CuCoTiSe4 [Imma] by DFT-HSE06 => atomic volume 19 Å^3/atom
Ag4Al3 [#69] by EAM (force field) => atomic volume 17 Å^3/atom
MgCd5S2Se4 [#8] by DFT-PBEsol => atomic volume 27 Å^3/atom
Pd2AuSn4 [R-3m] by DFT-r2SCAN => atomic volume 22 Å^3/atom
Ta2Nb2Cr3 [#156] by HISS => atomic volume 15 Å^3/atom
ZrTa2Nb3 [#123] by PET-OMAD-S (machine-learned potential) => atomic volume 18 Å^3/atom
Zn3Cd5SeTe7 [#25] by Stillinger-Weber (force field) => atomic volume 31 Å^3/atom
Ga2Al3PAs4 [#44] by DFT-PBEsol (remark: doubtful: it relaxed to a cell whose proportions differ from the given one's by over 8%) => atomic volume 22 Å^3/atom
Y4CNS2 [#10] by PET-OMat-S (machine-learned potential) => atomic volume 18 Å^3/atom
MoMn2Al [#225] by PET-OMat-S (machine-learned potential) => atomic volume 13 Å^3/atom
BaSrAgB2S6 [Cm] by r²SCAN+D3(BJ) => atomic volume 22 Å^3/atom
In2Ga2N3As [P3m1] by SevenNet-0 (machine-learned potential) => atomic volume 17 Å^3/atom
La2AsSe [#15] by DFT-r2SCAN => atomic volume 29 Å^3/atom
Y4Ga2SnGe3 [Cm] by MACE-MPA-0 (machine-learned potential) => atomic volume 23 Å^3/atom
MgZnSSe [#8] by PET-OMAD-S (machine-learned potential) => atomic volume 22 Å^3/atom
PtCo3Al4 [#229] by PET-OMat-S (machine-learned potential) => atomic volume 13 Å^3/atom